First-principles data

Boltzmann equation in r2SCAN+rVV10, with Y's mass set to 150.4 run on LiY3MgAs4 (R3m), temperature: 300, mass of: Y, mass: 150.4 finished: r2SCAN Boltzmann-transport lattice thermal conductivity κ_lat at room temperature, averaged over x, y and z, with the mass of one element artificially changed = 7.44 W/mK, lattice thermal conductivity along the most conductive direction at room temperature (BTE, r2SCAN, atomic mass of one element changed) = 8.19 W/mK, lowest directional κL at room temperature (r2SCAN, phonon BTE, mass of one element altered) = 5.93 W/mK, κL,max/κL,min at room temperature (r²SCAN, BTE, mass of one element modified) = 1.38, mean phonon thermal conductivity of the isotopically pure crystal at room temperature from the Boltzmann transport equation in r2SCAN, with the mass of one element altered = 7.45 W/mK, r²SCAN BTE mode-averaged phonon linewidth normalized by frequency at room temperature with mass substitution on one element = 0.72 %
HSE06 run on PtSnO4 (Cmmm, #65) finished: theoretical minimum direct band gap = 1.44 eV
G0W0 from r2SCAN run on Bi2O2(SO4) (C2/c, #15), gap: G0W0 finished: theoretical smallest direct gap from G₀W₀, neglecting the electron–hole interaction = 4.72 eV
r2SCAN+rVV10 run on BaGe2Te5 (I-42m, #121) finished: magnetization M = 0.00 Bohr magnetons per atom
HSE06 run on TmOBr (P4/nmm, #129) (remark: 4f levels left out) finished: theoretical minimum direct band gap = 5.65 eV
HSE06 run on Sr(ClO3)2 (strontium chlorate) (P2_1, #4) finished: theoretical VBM–CBM gap = 6.54 eV
anisotropic Eliashberg theory in r2SCAN run on Ti4MoN2 (I4/mmm, #139), spin-orbit: if heavy finished: anisotropic Eliashberg Tc with the r2SCAN functional (incl. SOC correction, if any) = 8.9 K
PBEsol, for the best-conducting or the mean polarisation run on Nb2Be17 (R-3m, #166), wavelength: 633, thickness: 10 (remark: above a zero of ε1 at 1.59 eV that is too damped to count) finished: Epl of the lowest plasmon mode (best-conducting or average polarization) = 19.45 eV
r²SCAN run on ScHf2N3 (P6_3/mmc, #194) finished: bulk modulus K = 246 GPa
r2SCAN+U run on GeV2O4 (Fd-3m, #227) finished: magnetization M = 0.00 Bohr magnetons per atom
Boltzmann equation in PET-MAD, on a structure that the potential relaxed and DFT didn't run on Sr2Al2SnGeB2O12 (P-3, #147), temperature: 300 finished: direction-averaged lattice thermal conductivity at room temperature from the phonon BTE with a machine-learning interatomic potential = 4.48 W/mK, κph at room temperature along the most thermally conductive direction, from the BTE using a machine learning potential (MLP) = 5.47 W/mK, MLIP-BTE phonon thermal conductivity at room temperature, minimised over all directions = 2.50 W/mK, anisotropy factor κ_lat(max)/κ_lat(min) at room temperature from the BTE with MLIP force constants = 2.19, isotopically pure mean κL at room temperature (MLIP, BTE) = 4.53 W/mK, MLIP-BTE average phonon linewidth normalized by frequency at room temperature = 1.74 %
HSE06, on the structure from r2SCAN+U, of the electrons alone, at long wavelengths run on perovskite ScVO3 finished: n_max − n_min = 0.206
r²SCAN run on ZnCo2Te4 (Fd-3m, #227) finished: magnetization M = 0.00 Bohr magnetons per atom
DD-RSH-CAM with spin-orbit coupling run on Ba2MoO5 (P2_12_12_1, #19) finished: theoretical VBM–CBM gap = 5.24 eV
r2SCAN+rVV10 run on Cs2W3Mo3Te6 (P-6, #174) finished: formation energy per atom = -0.51 eV per atom
r²SCAN run on KVO3 (potassium vanadium trioxide) (Pma2, #28) finished: high-frequency dielectric constant = 3.05, lowest zone-center optical phonon frequency = -26 1/cm, top of the phonon spectrum at Γ with the LO–TO correction applied = 1030 1/cm